Calculated properties

When interstitial O near the interface of amorphous Al2O3 on amorphous SiO2 (5.5 Å into the amorphous SiO2 from interface 1, bonded to 2 Si at charge +1, bonded to 2 Si at charge -2) is calculated with DFT-HSE06 (remark: one site in one model; a metastable level; includes a wider rearrangement of the stack; the defect moves or rebonds away from this site; not converged with the cell's size; its depth differs with its charge; this method missed its lab check; includes rebonding), the vertical transition level relative to the a-Al2O3 valence band maximum, q = -1 → -2 is 2.80 eV, the Franck-Condon relaxation energy in charge state -2 after the vertical transition from -1 is 1.91 eV and the offset ΔQ of the potential energy minima in the configuration coordinate diagram, -1/-2 is 8.5 amu^½ Å.